Relaxed structures from a DFT study of the reaction Si-O + H2S → Si-SH + H-O of one molecule with one Si-O bond in organosilicate glass (SiCOH) with one methyl group to three Si (modelled as Si30C10O55H30)

They can include metastable forms, forms that only their symmetry keeps from distorting, and reference structures, such as a clean host or a free molecule. Many lattices were held, and may come from another functional. Learned potentials proposed many of the starting structures, and made any amorphous part.

A cell of the film after the gas was taken out (10 C, 30 H, 55 O and 30 Si atoms), relaxed in r2SCAN+rVV10:
125
Lattice="12.0529 -0.1665 0.149 -0.1665 11.8521 0.194 0.1479 0.1981 12.4905" pbc="T T T"
O 10.383 0.067 0.255
H 2.871 3.969 0.539
O 3.781 9.129 0.524
C 8.315 9.47 0.528
H 9.39 9.654 0.566
O 4.194 1.174 0.695
Si 2.611 1.551 0.746
Si 8.715 5.377 0.767
H 7.819 10.318 1.005
O 5.642 7.347 1.131
H 8.093 8.581 1.122
O 6.615 2.115 1.181
C 2.334 3.304 1.225
H 1.27 3.559 1.189
H 10.229 7.267 1.176
O 9.273 2.128 1.417
Si 10.082 0.758 1.683
Si 5.42 1.172 1.721
O 7.928 4.336 1.745
H 2.766 6.356 1.658
Si 4.381 8.201 1.72
O 1.851 0.531 1.789
C 9.705 6.529 1.79
Si 7.885 2.751 1.965
O 5.825 11.52 2.142
H 2.702 3.494 2.239
H 10.455 5.937 2.326
C 3.114 7.068 2.412
O 11.441 1.086 2.504
H 9.103 7.059 2.534
O 8.98 11.599 2.704
H 2.249 7.631 2.777
Si 0.699 0.469 2.926
O 4.944 9.145 2.925
O 4.881 1.724 3.16
H 3.528 6.497 3.249
H 11.717 7.729 3.162
Si 5.683 10.485 3.392
O 7.753 2.395 3.523
O 0.084 10.798 3.452
O 7.172 10.141 3.943
Si 8.562 10.956 4.123
C 11.709 7.91 4.239
O 1.224 1.171 4.28
H 0.643 7.82 4.489
Si 4.909 1.017 4.628
Si 11.326 9.658 4.634
O 9.718 9.941 4.58
O 4.839 11.257 4.559
H 10.974 7.237 4.69
O 8.539 0.327 4.985
Si 7.754 1.753 4.994
O 3.605 1.452 5.433
O 6.216 1.518 5.447
H 6.27 7.725 5.451
Si 1.999 1.476 5.675
H 1.772 3.931 5.71
O 8.497 2.807 5.94
H 6.848 6.13 5.964
H 5.116 6.501 6.012
C 6.116 6.917 6.174
O 11.783 9.988 6.151
C 1.444 3.094 6.334
H 0.351 3.12 6.394
O 1.71 0.314 6.762
H 11.96 6.585 6.999
H 1.837 3.241 7.345
Si 8.904 3.214 7.438
O 9.703 4.617 7.407
H 0.745 5.447 7.71
Si 11.294 10.095 7.681
C 0.025 6.262 7.822
Si 6.301 7.528 7.896
O 3.172 10.274 7.928
O 10.468 11.461 7.909
O 10.352 8.838 8.028
O 9.851 2.05 8.063
O 7.746 8.265 8.069
O 5.151 8.62 8.231
Si 1.893 11.219 8.203
O 8.075 0.069 8.287
O 7.558 3.333 8.323
H 3.625 4.629 8.377
Si 9.613 0.519 8.542
H 0.442 7 8.514
O 0.581 10.281 8.454
Si 10.469 5.463 8.588
O 6.188 6.284 8.945
Si 9.135 8.203 8.886
Si 4.439 9.903 8.877
O 5.41 11.2 8.896
H 3.076 6.139 9.124
O 9.512 6.655 9.142
O 2.393 0.26 9.329
C 3.571 5.182 9.321
Si 6.713 11.835 9.595
O 10.665 4.439 9.824
Si 7.144 2.995 9.858
O 6.595 1.477 9.958
H 2.947 4.605 10.01
Si 5.266 5.431 9.981
O 9.822 0.428 10.147
O 5.972 3.999 10.286
O 9.003 9.036 10.265
O 3.936 9.548 10.369
O 0.206 0.33 10.674
H 1.284 7.994 10.654
Si 1.801 0.238 10.838
O 8.468 3.182 10.78
O 7.164 10.898 10.821
Si 9.974 3.713 11.083
O 6.643 8.39 11.24
Si 10.891 0.848 11.28
Si 7.832 9.507 11.309
O 10.949 2.459 11.41
O 5.217 6.214 11.417
H 2.49 6.996 11.493
C 1.909 7.922 11.551
O 2.257 1.514 11.709
Si 2.997 9.402 11.682
O 2.068 10.735 11.789
Si 6.345 7.1 12.168
O 9.898 4.76 12.305
O 7.735 6.293 12.34
H 1.239 7.853 12.415

A cell of the film with the gas or its products, at a minimum along the reaction's path (10 C, 32 H, 55 O, 1 S and 30 Si atoms), relaxed in r2SCAN+rVV10:
128
Lattice="12.0529 -0.1665 0.149 -0.1665 11.8521 0.194 0.1479 0.1981 12.4905" pbc="T T T"
O 10.472 0.046 0.138
O 3.903 9.189 0.364
H 2.951 3.969 0.482
C 8.315 9.491 0.464
H 9.392 9.653 0.522
O 4.256 1.167 0.584
Si 2.673 1.546 0.641
Si 8.781 5.374 0.656
H 7.827 10.363 0.902
H 1.322 3.546 1.042
O 5.612 7.28 1.036
H 10.263 7.294 1.032
O 6.664 2.132 1.079
C 2.384 3.293 1.133
H 8.062 8.625 1.082
O 9.333 2.094 1.274
Si 10.159 0.739 1.565
Si 5.483 1.163 1.609
O 8.035 4.316 1.644
H 2.676 6.486 1.556
Si 4.401 8.236 1.587
O 1.916 0.513 1.674
C 9.769 6.546 1.658
Si 7.963 2.731 1.851
O 5.907 11.518 2.026
H 2.693 3.477 2.167
H 10.542 5.972 2.18
C 2.997 7.262 2.257
O 11.513 1.082 2.388
H 5.2 4.4 2.403
H 9.171 7.065 2.414
H 2.151 7.934 2.432
O 9.07 11.579 2.598
Si 0.769 0.468 2.82
O 5.03 9.138 2.791
H 11.763 7.725 3.047
O 4.931 1.693 3.051
H 3.255 6.773 3.199
Si 5.766 10.475 3.272
O 7.855 2.335 3.397
H 5.819 5.919 3.422
O 0.156 10.802 3.373
S 5.286 4.72 3.702
O 7.254 10.129 3.823
Si 8.645 10.94 4.017
C 11.786 7.901 4.124
O 1.302 1.19 4.159
H 0.731 7.809 4.343
O 4.919 11.232 4.444
Si 4.984 0.99 4.522
Si 11.402 9.643 4.541
O 9.793 9.919 4.479
H 11.064 7.223 4.592
O 8.622 0.304 4.887
Si 7.836 1.73 4.881
O 3.684 1.414 5.335
O 6.298 1.491 5.328
H 6.454 7.777 5.37
H 1.897 3.939 5.516
Si 2.076 1.491 5.556
O 8.575 2.795 5.818
H 6.974 6.158 5.885
H 5.251 6.58 5.887
C 6.259 6.964 6.078
O 11.847 9.945 6.067
C 1.57 3.136 6.184
H 0.48 3.187 6.279
O 1.743 0.346 6.652
H 12.005 6.666 6.925
H 2.003 3.31 7.174
Si 8.98 3.208 7.315
O 9.772 4.616 7.29
H 0.788 5.451 7.507
Si 11.378 10.089 7.6
C 0.09 6.268 7.703
Si 6.392 7.556 7.807
O 3.256 10.323 7.777
O 10.56 11.463 7.806
O 9.933 2.05 7.945
O 7.826 8.303 8.026
O 10.438 8.847 8.002
O 5.221 8.638 8.103
Si 1.97 11.25 8.082
O 8.164 0.064 8.168
O 7.631 3.319 8.198
H 3.717 4.647 8.21
Si 9.697 0.522 8.428
H 0.544 6.942 8.435
O 0.677 10.291 8.354
Si 10.542 5.456 8.473
Si 4.515 9.934 8.729
O 6.26 6.302 8.841
Si 9.216 8.196 8.837
O 5.497 11.221 8.753
H 3.155 6.137 8.985
O 9.579 6.638 9.041
O 2.477 0.287 9.209
C 3.649 5.177 9.167
Si 6.801 11.828 9.473
Si 7.222 2.988 9.734
O 10.75 4.426 9.703
H 3.018 4.583 9.836
O 6.691 1.466 9.852
Si 5.335 5.423 9.851
O 9.891 0.432 10.037
O 6.046 3.992 10.151
O 9.073 8.979 10.246
O 4.003 9.588 10.218
O 0.28 0.345 10.538
H 1.408 8.006 10.509
Si 1.873 0.26 10.713
O 8.542 3.189 10.657
O 7.23 10.868 10.689
Si 10.048 3.714 10.964
Si 10.965 0.848 11.167
O 6.672 8.379 11.177
Si 7.871 9.487 11.236
O 11.015 2.459 11.31
O 5.263 6.185 11.297
H 2.602 7.022 11.381
C 2.014 7.944 11.42
Si 3.086 9.436 11.543
O 2.317 1.529 11.601
O 2.14 10.756 11.662
Si 6.368 7.072 12.079
O 9.96 4.777 12.172
O 7.761 6.276 12.268
H 1.326 7.879 12.27

A cell of the film with the gas or its products, at a minimum along the reaction's path (10 C, 32 H, 55 O, 1 S and 30 Si atoms), relaxed in r2SCAN+rVV10:
128
Lattice="12.0529 -0.1665 0.149 -0.1665 11.8521 0.194 0.1479 0.1981 12.4905" pbc="T T T"
O 10.208 0.475 0.326
H 8.27 10.674 0.309
O 3.98 9.129 0.432
O 4.401 0.754 0.802
O 4.936 6.668 0.845
H 3.28 3.877 0.954
Si 8.384 5.207 0.956
Si 2.949 1.454 1.101
H 9.605 7.33 1.245
H 8.379 9.142 1.156
O 6.824 1.782 1.449
Si 4.364 8.017 1.565
Si 5.656 0.723 1.795
C 3.028 3.175 1.754
Si 10.206 0.786 1.9
C 9.023 6.658 1.878
H 2.125 7.116 2.039
O 2.146 0.466 2.14
O 7.784 4.17 2.06
O 6.158 11.105 2.051
O 9.376 2.137 2.168
H 2.056 3.468 2.167
Si 7.851 2.611 2.401
H 8.223 7.224 2.365
O 11.692 0.989 2.489
H 3.778 3.28 2.542
O 5.565 8.595 2.527
C 2.916 7.606 2.616
H 9.684 6.279 2.666
O 9.31 11.392 2.807
Si 0.867 0.454 3.129
H 2.502 8.52 3.054
Si 6.07 9.96 3.2
O 5.022 1.073 3.254
H 3.205 6.934 3.431
H 11.731 7.644 3.547
O 0.295 10.785 3.716
O 7.442 2.342 3.937
O 7.542 9.801 3.865
Si 8.784 10.79 4.206
O 5.052 10.48 4.368
O 1.161 1.304 4.479
Si 4.917 0.172 4.599
C 11.892 7.893 4.601
H 0.862 7.782 4.716
H 3.507 3.424 4.806
Si 11.563 9.665 4.932
O 9.954 9.93 4.881
O 8.524 0.165 4.988
O 3.462 0.31 5.228
Si 7.498 1.399 5.245
H 11.206 7.287 5.203
H 6.931 8.03 5.178
O 6.052 0.756 5.6
Si 2.329 1.42 5.612
H 5.253 7.595 5.552
C 2.979 3.132 5.719
H 2.155 3.838 5.871
H 6.574 6.46 5.901
C 6.289 7.518 5.897
O -0.023 10.226 6.289
O 7.937 2.377 6.428
H 3.665 3.24 6.566
H 11.673 4.986 6.555
O 1.763 0.955 7.064
O 10.794 -0.015 7.629
C 11.709 4.819 7.636
H 3.285 6.786 7.595
Si 6.493 8.194 7.593
O 8.843 4.559 7.653
Si 8.371 3.032 7.814
H 11.938 3.763 7.811
O 8.017 8.737 7.83
H 0.476 5.587 7.894
O 5.368 9.331 7.91
Si 11.464 10.446 7.895
O 3.221 10.836 8.056
O 9.85 6.858 8.266
O 8.245 0.028 8.378
O 9.661 2.228 8.392
Si 10.11 5.278 8.417
Si 1.971 11.784 8.445
O 5.002 4.684 8.515
O 10.5 9.332 8.52
Si 9.728 0.629 8.642
H 5.732 4.049 8.599
C 3.351 6.814 8.689
O 6.276 7.023 8.701
Si 9.291 8.289 8.73
O 0.689 10.82 8.718
Si 4.541 10.349 8.848
O 7.131 2.932 8.876
H 3.14 7.828 9.021
H 2.57 6.152 9.078
O 5.471 11.658 9.078
Si 4.994 6.152 9.191
O 2.471 0.76 9.605
Si 6.948 11.626 9.716
O 10.09 4.859 9.991
O 10.086 0.393 10.201
O 8.918 8.242 10.305
O 4.104 9.701 10.275
O 7.187 10.199 10.372
Si 7.062 2.532 10.483
O 7.22 0.929 10.646
H 1.333 8.313 10.581
O 5.194 6.106 10.831
H 5.255 4.282 11.014
Si 1.948 0.522 11.121
O 0.344 0.566 11.1
O 8.355 3.197 11.16
Si 9.817 3.881 11.24
O 10.944 2.702 11.267
S 5.195 2.963 11.264
Si 7.908 9.076 11.28
Si 10.958 1.077 11.384
H 2.435 7.216 11.439
C 1.957 8.2 11.473
Si 3.177 9.575 11.618
O 6.687 8.128 11.738
O 2.341 10.955 11.84
O 2.377 1.691 12.139
Si 6.08 6.685 12.066
H 1.29 8.225 12.342
O 7.305 5.692 12.407
O 9.777 4.746 12.608
H 9.847 9.861 12.586
C 8.76 9.84 12.706

A cell of the film after the reaction (10 C, 32 H, 55 O, 1 S and 30 Si atoms), relaxed in r2SCAN+rVV10:
128
Lattice="12.0529 -0.1665 0.149 -0.1665 11.8521 0.194 0.1479 0.1981 12.4905" pbc="T T T"
O 7.503 5.837 0.234
O 9.996 0.202 0.277
O 3.92 9.121 0.253
C 8.613 9.266 0.517
H 9.7 9.363 0.458
O 5.019 6.705 0.615
O 4.383 0.883 0.705
Si 2.893 1.511 0.967
H 3.367 3.907 0.959
H 8.224 10.187 0.95
Si 8.668 5.227 1.169
H 8.367 8.448 1.196
O 6.732 1.949 1.409
Si 4.377 8.009 1.358
H 10.199 7.109 1.601
Si 5.608 0.838 1.738
C 2.893 3.213 1.661
Si 10.114 0.707 1.799
H 1.863 3.549 1.833
H 2.209 6.935 1.8
O 2.09 0.457 1.942
O 9.343 2.107 1.946
O 6.143 11.228 1.991
O 7.903 4.199 2.184
C 9.605 6.417 2.202
O 11.634 0.943 2.279
O 5.514 8.684 2.337
Si 7.87 2.61 2.364
C 2.953 7.481 2.389
H 3.433 3.265 2.609
H 10.293 5.83 2.821
H 2.466 8.36 2.825
Si 0.81 0.425 2.933
H 8.963 6.995 2.875
O 9.224 11.44 2.873
Si 6.011 10.018 3.075
O 4.95 1.148 3.196
H 3.278 6.83 3.207
H 11.936 7.619 3.378
O 0.222 10.758 3.519
O 7.456 9.784 3.783
O 7.558 2.169 3.88
O 4.98 10.526 4.24
Si 8.72 10.711 4.208
O 1.111 1.271 4.283
C 11.98 7.867 4.441
Si 4.863 0.21 4.521
H 0.935 7.811 4.653
O 9.918 9.788 4.75
H 3.437 3.431 4.78
Si 11.546 9.618 4.758
H 11.274 7.216 4.967
O 8.474 -0.002 5.097
O 3.41 0.338 5.162
Si 7.512 1.302 5.238
H 6.725 8.152 5.173
O 6.01 0.759 5.532
Si 2.215 1.405 5.476
C 2.823 3.131 5.634
H 1.983 3.83 5.704
H 5.137 7.548 5.692
H 6.599 6.607 6.03
C 6.195 7.624 5.966
O -0.024 10.23 6.097
O 7.979 2.305 6.395
H 3.432 3.245 6.538
O 1.566 0.928 6.89
H 11.804 5.933 6.871
O 9.21 4.384 7.534
Si 6.402 8.425 7.601
Si 8.555 2.935 7.746
Si 11.406 10.231 7.723
H 0.277 4.774 7.78
O 7.962 8.89 7.829
O 5.392 9.694 7.803
O 10.338 11.448 7.755
C 11.795 5.564 7.901
O 3.173 11.05 8.053
O 5.546 4.931 8.159
H 3.074 6.165 8.193
O 10.635 8.887 8.169
O 9.722 1.976 8.331
H 6.157 4.195 8.32
Si 1.792 11.834 8.329
H 0.296 6.444 8.371
Si 10.086 5.35 8.529
Si 9.603 0.389 8.621
O 9.251 6.729 8.593
O 0.592 10.752 8.564
Si 9.204 8.329 8.707
O 7.877 11.81 8.694
O 7.326 3.036 8.82
O 6.035 7.419 8.804
Si 4.453 10.476 8.85
C 3.413 6.313 9.225
Si 5.239 6.083 9.253
O 5.316 11.729 9.435
O 2.128 0.892 9.466
H 3.103 7.308 9.543
H 2.909 5.562 9.842
O 10.144 4.717 10.025
Si 6.845 11.741 9.957
O 10.076 0.136 10.144
O 3.935 9.571 10.097
O 9.065 8.768 10.255
Si 7.008 2.755 10.416
H 1.081 8.466 10.578
O 7.237 1.184 10.695
H 4.723 1.865 10.724
O 5.841 5.784 10.767
S 5.003 3.173 10.856
O 7.155 10.486 10.865
Si 1.835 0.583 11.03
O 0.249 0.526 11.243
O 10.64 2.5 11.293
O 8.136 3.526 11.262
Si 9.728 3.846 11.311
Si 10.793 0.889 11.38
Si 7.969 9.195 11.381
H 2.031 7.323 11.549
O 6.781 8.113 11.475
C 1.695 8.361 11.48
Si 3.07 9.59 11.486
O 2.39 11.06 11.65
O 2.376 1.769 11.974
Si 6.358 6.673 12.019
H 1.05 8.569 12.342
O 9.909 4.68 12.685

A cell of the film after the gas was taken out (10 C, 30 H, 55 O and 30 Si atoms), relaxed in r2SCAN+rVV10:
125
Lattice="12.0529 -0.1665 0.149 -0.1665 11.8521 0.194 0.1479 0.1981 12.4905" pbc="T T T"
O 10.43 0.085 0.132
H 2.946 3.978 0.426
O 3.852 9.129 0.422
C 8.406 9.473 0.411
H 9.483 9.637 0.446
O 4.26 1.185 0.564
Si 2.678 1.562 0.633
Si 8.785 5.385 0.642
H 7.927 10.328 0.892
O 6.692 2.104 1.048
O 5.735 7.365 1.015
H 8.169 8.587 1.004
C 2.399 3.315 1.106
H 1.335 3.572 1.054
H 10.313 7.257 1.068
O 9.348 2.153 1.31
H 2.861 6.345 1.544
Si 10.149 0.776 1.563
Si 5.488 1.174 1.589
O 7.975 4.346 1.604
Si 4.465 8.201 1.611
O 1.932 0.543 1.688
C 9.778 6.524 1.678
Si 7.947 2.763 1.839
O 5.881 11.518 2.014
H 2.753 3.509 2.124
H 10.519 5.926 2.219
C 3.21 7.053 2.302
O 11.515 1.097 2.373
H 9.175 7.06 2.417
O 9.046 11.62 2.587
H 2.344 7.61 2.674
Si 0.765 0.477 2.809
O 5.019 9.146 2.819
O 4.953 1.732 3.027
H 11.774 7.737 3.05
H 3.631 6.478 3.134
Si 5.748 10.495 3.275
O 0.147 10.804 3.323
O 7.805 2.422 3.4
O 7.239 10.168 3.829
Si 8.629 10.981 4.008
C 11.77 7.924 4.125
O 1.267 1.172 4.174
H 0.706 7.839 4.373
O 4.899 11.269 4.436
Si 4.97 1.03 4.497
Si 11.391 9.674 4.515
O 9.784 9.967 4.467
H 11.039 7.25 4.584
O 8.607 0.358 4.865
Si 7.811 1.778 4.87
O 3.662 1.472 5.292
O 6.275 1.531 5.321
H 6.301 7.756 5.34
H 1.741 3.924 5.543
Si 2.06 1.483 5.558
O 8.541 2.838 5.82
H 6.917 6.167 5.827
H 5.179 6.502 5.898
O 11.855 10.009 6.029
C 6.172 6.937 6.055
C 1.503 3.098 6.221
H 0.418 3.085 6.375
O 1.794 0.321 6.65
H 12.012 6.653 6.91
H 1.976 3.293 7.188
Si 8.957 3.234 7.319
O 9.757 4.638 7.292
H 0.78 5.441 7.513
Si 11.358 10.111 7.557
C 0.089 6.268 7.696
Si 6.365 7.533 7.78
O 3.238 10.278 7.83
O 10.53 11.476 7.784
O 9.904 2.063 7.931
O 10.414 8.852 7.893
O 7.812 8.268 7.95
O 5.217 8.625 8.125
Si 1.96 11.226 8.095
O 8.134 0.078 8.176
O 7.617 3.35 8.213
H 3.684 4.63 8.289
O 0.641 10.295 8.335
Si 9.673 0.533 8.417
H 0.549 6.948 8.42
Si 10.534 5.478 8.47
O 6.252 6.286 8.826
Si 9.204 8.22 8.763
Si 4.504 9.903 8.778
O 5.476 11.199 8.809
H 3.147 6.149 9.025
O 9.589 6.676 9.031
O 2.454 0.264 9.224
C 3.637 5.191 9.228
Si 6.78 11.846 9.493
Si 7.213 3.007 9.749
O 10.73 4.449 9.702
O 6.659 1.491 9.846
H 3.012 4.622 9.926
Si 5.338 5.443 9.875
O 9.891 0.447 10.021
O 9.073 9.067 10.135
O 6.048 4.014 10.188
O 3.997 9.536 10.266
O 0.266 0.316 10.568
H 1.33 7.999 10.579
Si 1.862 0.239 10.732
O 8.542 3.185 10.665
O 7.243 10.927 10.729
Si 10.048 3.72 10.963
O 6.72 8.413 11.119
Si 10.957 0.856 11.159
Si 7.911 9.527 11.194
O 11.029 2.468 11.286
O 5.295 6.237 11.305
H 2.546 7.001 11.403
C 1.967 7.927 11.467
O 2.303 1.521 11.603
Si 3.063 9.402 11.584
O 2.143 10.743 11.689
Si 6.429 7.121 12.047
O 9.972 4.765 12.186
O 7.821 6.317 12.207
H 1.309 7.86 12.341
